First-principles data

formula & system & functional & remark & result \\
\hline
gallium(III) nitride & Zr$_\text{Ga}$, charge +1, atom: N with 3 Ga at 1.97 Å and 1 Zr at 2.06 Å, 2.1 Å from the defect & r2SCAN ΔSCF & such values missed their lab check & E$_B$(N 1s) − E$_B$(N 1s, perfect crystal) 0.38 eV; initial-state N 1s binding-energy shift with respect to the pristine crystal 0.40 eV; screening contribution to the N 1s binding-energy shift with respect to the pristine crystal -0.02 eV \\
bare Ru(0001) & N atom (bonded to C and N, and to Ru of the surface) of intact adsorbed 1,2,4-triazole, coverage 0.99 per nm² & r2SCAN ΔSCF on r2SCAN+rVV10 geometries & not checked against measurements & core-level N 1s binding-energy shift (relative to N bonded to C and N in gaseous triazole, after adding the adsorbate-free surface's work function) -1.87 eV; initial-state part of the N 1s shift (relative to N bonded to C and N in gaseous triazole, after adding the adsorbate-free surface's work function) 1.70 eV; final-state (screening) part of the N 1s shift (relative to N bonded to C and N in gaseous triazole, after adding the adsorbate-free surface's work function) -3.57 eV \\
monoclinic ZrO$_2$(010) sandwiched between TiN(001) electrodes with an excess of 5.5 O atoms/nm² & N atom (bonded to 6 Ti at 2.10 to 2.20 Å; 2.9 Å from the defect's centre; 4.3 Å into the electrode from the electrode's outer plane) at O on N's site (4.3 Å into the electrode from the electrode's outer plane) in a stack & PBEsol ΔSCF on r2SCAN geometries & atoms' shifts narrowly missed their lab check; one small model of the interface & E$_B$(N 1s, with defect) − E$_B$(N 1s, same atom without defect) -0.04 eV; initial-state component of the N 1s CLS vs. the same atom in the defect-free cell -0.05 eV; final-state term of ΔE$_B$(N 1s) relative to the same atom in the defect-free model 0.01 eV \\
low-cristobalite SiO$_2$ (101) facet terminated by single silanols at 4.9/nm² & N atom (in C3H9AlNO; bonded to 2 H and Al; accepting an H bond from O) of the adsorbed product of the step O-AlMe(OiPr)* + NH3 → O-Al(NH2)(OiPr)* + CH4 (earlier: AlMe2(OiPr) monomer binds at O-H and loses Me as CH4), adsorbate coverage of 0.61 per nm² & r2SCAN ΔSCF on r2SCAN+rVV10 geometries & not checked against measurements; the product may have lower forms & N 1s BE shift from N with 3 bonded H neighbors in NH$_3$ vapor -1.51 eV; N 1s initial-state shift vs. N bound to 3 H in NH$_3$(g) 0.28 eV; N 1s core-level shift minus its initial-state part, relative to N bonded to 3 H in gas-phase NH$_3$ -1.79 eV \\
H-terminated Si(100)-(2×1) (one H per dimer atom) & N atom (in C6H19AlN3; bonded to H, 2 C and Al) of reacted Al(NMe2)3 (turned into C6H19AlN3 (with H from the slab, on Si)), adsorbate coverage of 0.85 per nm² & r2SCAN ΔSCF on r2SCAN+rVV10 geometries & not checked against measurements; other products may be lower & ΔE$_B$(N 1s) relative to N bonded to 2 C and Al in Al(NMe2)3(g) 2.11 eV; initial-state part of the N 1s shift (relative to N bonded to 2 C and Al in gaseous Al(NMe2)3) 3.17 eV; final-state (screening) part of the N 1s shift (relative to N bonded to 2 C and Al in gaseous Al(NMe2)3) -1.06 eV \\
aluminium nitride & Tc$_\text{Al}$, charge 0, atom: N with 3 Al at 1.87 to 1.88 Å and 1 Tc at 1.99 Å, 2.0 Å from the defect & r2SCAN ΔSCF & such values missed their lab check & E$_B$(N 1s) − E$_B$(N 1s, perfect crystal) -0.05 eV; initial-state N 1s binding-energy shift with respect to the pristine crystal 0.32 eV; screening contribution to the N 1s binding-energy shift with respect to the pristine crystal -0.37 eV \\
hydroxylated (-111) surface of monoclinic ZrO$_2$ with 4.5 bridging OH groups per nm² & N atom (in C6H18N3O3Zr; bonded to 2 C and Zr, and to Zr of the surface; one of 2 alike) of the adsorbed product of the step O-Zr(NMe2)3* + O3 → O-Zr(NMe2)2(NMeCH2-OOOH)* (earlier: Zr(NMe2)4 binds at O-H and loses NMe2 as HNMe2), adsorbate coverage of 0.75 per nm² & PBEsol ΔSCF on r2SCAN+rVV10 geometries & not checked against measurements; the product may have lower forms & N 1s binding energy shift with respect to N bound to 2 C and one Zr in gas-phase TDMAZr -0.07 eV \\
hydroxylated (001) surface of monoclinic HfO$_2$ with 7.6 bridging OH groups per nm² & N atom (in C8H25HfN4; bonded to H, 2 C and Hf; donating an H bond to O) of reacted Hf(NMe2)4 (turned into C8H25HfN4 (with H from the slab, on Hf and O)), adsorbate coverage of 0.95 per nm² & r2SCAN ΔSCF on r2SCAN+rVV10 geometries & not checked against measurements; other products may be lower & N 1s XPS peak shift in binding energy, with N bonded to 2 C and one Hf in vapor-phase Hf(NMe2)4 set to zero 1.74 eV; initial-state N 1s CLS vs N bonded to 2 C and Hf in Hf(NMe2)4(g) 2.28 eV; part of the N 1s core-level shift arising from screening of the core hole, referenced to N bonded to 2 C and Hf in tetrakis(dimethylamino)hafnium vapor -0.54 eV \\